| crystal | space group | case | theory | E_vac − EF [eV] |
|---|---|---|---|---|
| Sn₉P₈S (110) surface | I4/mmm | different surface termination | PBEsol | 4.28 |
| TaNiB₂ (001) surface | Pnma | NSP calculation | r²SCAN | 4.86 |
| MoNiB2 | Pnma | (001) surface, no spin | r²SCAN | 4.95 |
| Nb12AlSiSb2 | Fm-3 | (312) surface | PBEsol | 3.86 |
| SrSnP (001) surface | P4/nmm | - | r²SCAN | 3.05 |
| PrPd₂Al₃ (112̄1) surface | P6/mmm | - | r²SCAN | 3.99 |
| WNiB₂ (110) surface | P2₁/m | NSP calculation | r²SCAN | 5.32 |
| TiAu₂Cd (111) surface | Fm3̄m | - | PBEsol | 4.53 |